Within DFT-PBEsol, the band of the rock of CH2 bonded to two C (the lower in wavenumber of 2 such; one mode per cell) at the reacting site after the step O-H* + Ir(MeCp)(chd) → O-Ir(chd)* + MeCpH (chd = 1,3-cyclohexadiene) on alpha-cristobalite SiO$_{2}$ (101) surface carrying 4.9 × 10¹⁴ single silanols/cm² (1.6 nm² surface cell) (remark: not checked against measurements; the product may have lower forms) is found to have an IR intensity per cell from the dynamic dipole normal to the surface of 1.2 km/mol. The band of the Ga-O stretch of O bonded to Ga and Si (mixed with the Si-O stretch of O bonded to Ga and Si; symmetric Si-C stretch of CH3 bonded to Si; one mode per cell) at the reacting site after the step O-H* + SiMe3(NMe2) → O-SiMe3* + HNMe2 on amorphous InGaZnO$_{4}$ surface with 6.9 OH groups per nm² (1.2 nm² surface cell) was studied in DFT-PBEsol (remark: not checked against measurements; one small patch, and a learned potential made the glass; the product may have lower forms; rough, from few k-points), where its infrared band strength per cell, summed over the two in-plane axes equals 26 km/mol. Within DFT-PBEsol, the band of the bend of SiH bonded to three Si (8 modes per cell) at the reacting site after the step Si-H* + MoOCl4 → Si-MoOCl3* + HCl on H–Si(100)(2×1) with one Si–H bond per dimer atom (1.2 nm² surface cell) (remark: not checked against measurements; the product may have lower forms) is found to have an IR intensity per cell from the dynamic dipole normal to the surface of 0.2 km/mol. Within r2SCAN+rVV10, the band of the scissor of CH2 bonded to two C (one mode per cell) at the reacting site after the step O-H* + Ru(EtCp)(dmpd) → O-Ru(EtCp)* + Hdmpd (dmpd = 2,4-dimethylpentadienyl) on OH-covered monoclinic HfO$_{2}$($\bar{1}$11) (2.3 terminal OH nm⁻², 2.3 bridging OH nm⁻²) (1.3 nm² surface cell) (remark: not checked against measurements; the product may have lower forms) is found to have an IR intensity per cell from the dynamic dipole normal to the surface of 1.1 km/mol.